Simulation summary

| Formula | Space group | Functional | Remark | ΔE_mix vs. Fm-3m SrSe and Fm-3m SrTe [meV per atom] |
|---|---|---|---|---|
| ordered SrTe0.5Se0.5 | P4/mmm | LDA (VWN) | doubtful: it includes the strain energy of another functional's geometry | 41.84 |